Calculated properties

amorphous SiO2 with 4.1 F per nm², ligand transfer F* + AlCl2(CH3) → Cl* + AlFCl(CH3), which hands Cl to a top Si atom (originally bonded to 3 O and 1 F), 1.45 nm² cell by rev-vdW-DF2//r2SCAN+rVV10 (remark: r2SCAN+rVV10 missed its lab check on barriers; a higher saddle may lie on the way; one patch of a glass that a learned potential made; the surface is metastable, as it has a lower form) -> Ea from the adsorbed state 0.95 eV, transition-state energy vs. reactants at infinite separation 0.26 eV, reverse activation barrier relative to the adsorbed products 0.78 eV, effective barrier including desorption, defined as the largest rise from any state to a later state 0.95 eV